Simulation summary

MgPd4Ga2 in Cc by r²SCAN => average Bader volume per Mg atom 5.6 Å3, average Bader volume per Pd atom 19.1 Å3, average Bader volume per Ga atom 12.5 Å3
Zr6Cu5Zn in Immm by r²SCAN => average Bader volume per Zr atom 16.0 Å3, average Bader volume per Cu atom 19.1 Å3, average Bader volume per Zn atom 19.4 Å3
Gd6H2C3O in #12 by r²SCAN => average Bader volume per Gd atom 17.8 Å3, average Bader volume per H atom 10.6 Å3, average Bader volume per C atom 18.3 Å3, average Bader volume per O atom 14.6 Å3
TlAuHfTe3 in #11 by r2SCAN+rVV10 => average Bader volume per Tl atom 30.0 Å3, average Bader volume per Au atom 23.3 Å3, average Bader volume per Hf atom 14.7 Å3, average Bader volume per Te atom 35.6 Å3